DFT results

| Compound | Theory | Remark | Log10 of an upper bound on the rate constant in cm³ molecule⁻¹ s⁻¹ (100 °C, high-pressure limit) | Log10 of an upper bound on the rate constant in cm³ molecule⁻¹ s⁻¹ (200 °C, high-pressure limit) | Log10 of an upper bound on the rate constant in cm³ molecule⁻¹ s⁻¹ (300 °C, high-pressure limit) | Log10 of an upper bound on the rate constant in cm³ molecule⁻¹ s⁻¹ (400 °C, high-pressure limit) |
|---|---|---|---|---|---|---|
| gas-phase conversion of HfHCl3 to HfH2Cl2 via protonolysis by H2 with release of HCl | collision-limit rate theory on PW6B95-D3(BJ)//ωB97X-D3(BJ) | the same calculation in ωB97M-V missed its lab check on rates; no saddle was found, and the real rate may be far lower | -36.2 | -30.1 | -26.2 | -23.4 |